Crystal, Space group, System, Functional, Remark, Result
"amorphous multicomponent oxide with In, Ga and Zn cations in a mole ratio of 5:1:6", -, "O atom (neighbours Zn at 1.94 Å (which has 3 O), In at 2.09 Å (6 O), In at 2.16 Å (6 O); 3.1 Å from the defect) at an O vacancy (charge 0; the missing O was bonded to 1 In, 1 Ga and 1 Zn; nearest metals Zn at 1.5 Å, Ga at 1.7 Å, In at 2.7 Å, Zn at 3.2 Å and Zn at 3.4 Å), 1 eV broadening, energy scale calibrated to ZnO's measured peak", r2SCAN with half a core hole, such values missed their lab check; a learned potential made the glass; it may ionize in a larger cell, "X-ray absorption onset E_onset at the O K edge (0.25 Mb criterion) 531.15 eV; E_centroid (O K-edge XAS, 528–548 eV) 538.34 eV; O K-edge XANES peak energy (peak 1 of 4) 532.8 eV; O K-edge absorption peak energy (2nd of 4 peaks) 534.3 eV; photon energy at the 3rd of 4 O K-edge absorption maxima 538.1 eV; photon energy of the 4th of 4 absorption maxima at the oxygen K edge 544.0 eV"
gas-phase reaction Cd(OEt)2 → Cd(OEt) + OEt, -, -, ωB97M-V//PBE0-D3(BJ), not checked against measurements, BDE at 298 K 279.6 kJ mol⁻¹; Gibbs energy change on reaction at 298 K and 1 bar 223 kJ mol⁻¹; Gibbs energy change on reaction at 500 K and 1 bar 182 kJ mol⁻¹; Gibbs energy change on reaction at 700 K and 1 bar 140 kJ mol⁻¹
Mo/MoO2/Mo trilayer of bcc Mo(110) and approximately 7 Å of MoO2 quenched from the melt, -, "the lowest in energy of 3 small samples, listed from the bottom up, close-packed rows parallel", r2SCAN + Landauer transport, this method missed its lab check on sharp joins of pure metals; a learned potential made the glass; the film has reacted with the leads, specific resistance 8.08 fΩ m²; mean probability of electron backscattering at the interface 90.3 %; Landauer conductance divided by cross-sectional area 0.1118 ×10¹⁵ S/m²
an adatom of H on free-standing monolayer 1T-SnS2, -, -, rev-vdW-DF2, not checked against measurements, binding energy of the free neutral atom to the sheet (positive if bound) 1.80 eV
cyclo[CCHCH2CHCHCHCHCH] on Si-terminated IrSi(011) (axes b < a < c), -, -, optB88-vdW//rev-vdW-DF2, the same calculation in rev-vdW-DF2 missed its lab check, "E_f (vs. CH4(g), H2(g)) 8.51 eV"
amorphous Al2O3 with 7.2 OH per nm², -, "reaction Mo(CO)6 → Mo(CO)5* + CO at a full inhibitor layer of pivalic acid (bound by tBuCOOH + OH* → C5H9O2* + H2O; 3.6 per nm²), less one molecule per cell,, 1.11 nm² cell, gas at 10 Pa", transition-state theory on rev-vdW-DF2//r2SCAN+rVV10, not checked against measurements; one patch of a glass that a learned potential made; the slab has a lower form; with estimated vibrations, "log10 of the first-order rate constant for reaction of the adsorbed species, in s⁻¹, at 250 °C -8.6"
diamond-cubic Ge, Fd-3m, "interstitial Zn, net spin 1 μB at charge +1 and 0 μB at charge 0", HSE, -, "generalised configuration coordinate offset ΔQ between the +1 and 0 charge states 0.51 amu^½ Å; largest atom displacement on changing charge state, +1/0 0.01 Å"
amorphous SiOₓ with x = 1.5 (modelled as Si44O66), -, "one H2 molecule, at one cell's bottleneck, in a ring of 8 Si and 7 O atoms, centred 1.86 Å from the nearest atom of the undisturbed glass, closest contact H to O 2.23 Å", PBE0-D3(BJ) on r2SCAN+rVV10 geometries, not checked against measurements; the glass is a bond-switching model, "permeation barrier (highest point on the lowest-barrier path through the glass, relative to the free gas) 0.64 eV; activation energy for diffusion, from the most stable site to the top of the easiest path through the glass 0.81 eV"
SiHI3(ads) on Mo5Si3(110) with Si termination, -, -, optB88-vdW//rev-vdW-DF2, the same calculation in rev-vdW-DF2 missed its lab check, "surface binding energy of the adsorbate, Eb (negative if bound) -0.92 eV; formation energy E_f with respect to gaseous HI, SiH4 and H2 -2.98 eV"
amorphous HfO2 film surface with an areal OH density of 6.7/nm², -, "reaction O-H* + HfCp(NMe2)3 → O-Hf(C5H5)(NMe2)2* + HNMe2 (HfCp(NMe2)3 = (cyclopentadienyl)tris(dimethylamido)hafnium) at a full inhibitor layer of 1,3-dimethylimidazol-2-ylidene (bound by IMe + H* → C5H9N2*; 0.8 per nm²), 1.19 nm² cell", ωB97M-V//r2SCAN+rVV10, not checked against measurements; one patch of a glass that a learned potential made; the top may be a constrained point on the way into the layer, "TS energy relative to separated reactants -1.06 eV; shift of the transition-state energy by the inhibitor, inhibited less uninhibited surface, each at its best site 0.75 eV"
ligand substitution in aqueous medium according to [Ag(H2O)5]⁺ + C3H3N2⁻ → [Ag(C3H4N2)(OH)] + 4 H2O, -, "ligand, in any protonation state: imidazole", ωB97M-V/SMD//B3LYP-D4 with no outer waters, this method missed its lab check; the method's mean absolute error on like measurements is 8.1 log units; a structure keeps a stray imaginary mode, log10 of the stability constant at 25 °C 13.9; standard reaction Gibbs energy at 25 °C -79.2 kJ mol⁻¹
polar orthorhombic (Pca21) HfO2 with Ce on 9.38% of the cation sites, -, "stress-free, one quasi-random Hf29Ce3O64 cell, uniform polarization reversal with the polar and spacer layers swapping roles", r²SCAN, not checked against measurements, "energy of the switched state relative to the initial state, with the dopant sites unchanged -0.1 meV per formula unit; Ps along c (ΔP/2) 48.0 μC cm⁻²"
Hf(OtBu)4 adsorbed on bare Cu(111), -, "coverage 0.67 per nm², intact", r2SCAN+rVV10, -, net atoms-in-molecules (Bader) charge on the adsorbate -0.10 e; ΔΦ_ads -1.19 eV
gas-phase reaction InH3 + HF → InH2F + H2, -, -, ωB97M-V//PBE0-D3(BJ), not checked against measurements; the barrier from the reactants' complex may be much higher, "one-step activation enthalpy at 298 K relative to the separated reactants 11.9 kJ mol⁻¹; Gibbs free energy of activation at 298 K and 1 bar (one step, relative to separated reactants) 48 kJ mol⁻¹; Gibbs free energy of activation at 500 K and 1 bar (one step, relative to separated reactants) 73 kJ mol⁻¹; Gibbs free energy of activation at 700 K and 1 bar (one step, relative to separated reactants) 98 kJ mol⁻¹"
IrF3(ads) on IrAl(110) with Al/Ir termination, -, -, detailed balance with unit sticking on RPBE//rev-vdW-DF2, the same calculation in rev-vdW-DF2 missed its lab check on binding energies, "desorption rate constant at 200 °C, log10(k/s⁻¹) -25.8; desorption rate constant at 300 °C, log10(k/s⁻¹) -18.0; desorption rate constant at 400 °C, log10(k/s⁻¹) -12.6"
gas-phase dissociative electron attachment e⁻ + MoCl3(NEt2) → MoCl3⁻ + NEt2, -, -, B2GP-PLYP-D3(BJ)//ωB97X-D3(BJ), not checked against measurements, 0 K thermochemical threshold energy 0.78 eV
"amorphous Si3N4 with 4.3 NH2 and 4.3 NH per nm², carrying the product of Ru(dmbd)(CO)3 → Ru(dmbd)(CO)2* + CO", -, "reaction Ru(dmbd)(CO)2* + H2 → RuH(CO)2(dmbd·H)*, 1.16 nm² cell", rev-vdW-DF2//r2SCAN+rVV10, not checked against measurements; a higher saddle may lie on the way; its edge-sharing tetrahedra may be unusually reactive; one patch of a glass that a learned potential made; the slab has a lower form, activation energy from the adsorbed state 1.02 eV; TS energy relative to separated reactants 0.94 eV
individual Ru atom on an uncovered IrO2(110) substrate, -, unreacted with the surface, RPBE, the same calculation in r2SCAN+rVV10 missed its lab check; may include a change of the surface itself; the thin slab distorts, Eb = E_slab + E_atom − E_slab+atom 3.40 eV
gaseous GaMe2(NHtBu), -, name: (tert-butylamido)dimethylgallium, ωB97X-D3(BJ), -, gallium–carbon distance (centre to ligand) 1.966 Å; Ga–N distance 1.829 Å; angle between two Ga–C bonds 123 degrees; smallest C–Ga–N bond angle 113 degrees; max. bond angle C-Ga-N 124 degrees
rearranged form of amorphous SiO2 with F, -, "one impact of a neutral 35 eV Ar atom, incident along the normal, on a line that passes 0.56 Å from F 1.4 Å below the top and 0.92 Å from Si 2.3 Å below the top, slab at 0 K, depths below the host's highest atom, negative above it", r2SCAN molecular dynamics, "the total energy wasn't well conserved; one trajectory, not a mean; a learned potential made the glass", ΔE_pot at 37.8 fs 16.51 eV; ΔE_pot at 53.8 fs 16.62 eV; ΔE_pot at 122.9 fs 21.58 eV; ΔE_pot at 211.4 fs 18.65 eV; ΔE_pot at 327.9 fs 16.35 eV; ΔE_pot at 453.9 fs 14.18 eV
gas-phase CF3CHF⁺ production via e⁻ + CF3CHFCF3 → CF3CHF⁺ + CF3 + 2e⁻, -, "parent molecule: 1,1,1,2,3,3,3-heptafluoropropane", PBE0-D3(BJ)//ωB97X-D3(BJ), -, 0 K thermochemical threshold energy 13.42 eV
"ZnO (hexagonal, P63mc) with 2.78% Nb occupancy on the Zn site (1.2×10²¹ cm⁻³)", -, "periodic array of neutral dopants, at the undoped r2SCAN lattice, site symmetry m, no spin-orbit coupling", r²SCAN, "the same calculation in HSE06 missed its lab check; another form is close in energy, and other methods may prefer it; dopant states pin the Fermi level, so the carrier count is an estimate", "m*_opt ∥ c (undoped host, rigid bands, same n) 0.490 m0; optical effective mass for E ⊥ c (pure host, rigid bands, equal electron count) 0.511 m0"
amorphous In-Zn oxide (In:Zn = 1:3), -, "Zn atom (neighbours O at 2.00, 2.01 and 2.02 Å; H at 1.67 Å; nearest metal Zn at 2.80 Å; 1.67 Å from the defect) at interstitial H (charge -1; as H on metal; nearest metals Zn at 1.7 Å, Zn at 1.7 Å, Zn at 2.5 Å, Zn at 2.7 Å and Zn at 2.8 Å)", LAK ΔSCF on r2SCAN geometries, "not checked against measurements; a learned potential made the glass; usually not the lowest form at this charge; without the cell's charged background, about 0.2 eV higher per unit of positive charge", Zn 2p core-level binding energy shift relative to the Zn average in the defect-free film -0.04 eV
[RuCl2(CO)3]2/Si2H6 thermal ALD process for RuSi on Ru/Si-terminated RuSi(110) (CsCl structure), -, "doses: 10 Pa for 2 s then 100 Pa for 10 s, with 5 s purges", a mean-field microkinetic model on r2SCAN+rVV10//rev-vdW-DF2 (worse than guessing on published processes), "this model missed its lab check; growth from the precursor alone may be false; the model has no sink for the precursor's carbon, so any that stays limits growth; some by-products' volatility is assumed; unlimited, CVD-like growth from an endless supply of gas, off the film's composition; the amount may depend on the film's assumed reach; the outcome rests on a by-product's vapour pressure, which is very unsure", net Ru gain per ALD cycle at a substrate temperature of 400 °C 52 atoms/nm²; net Si gain per ALD cycle at a substrate temperature of 400 °C 78 atoms/nm²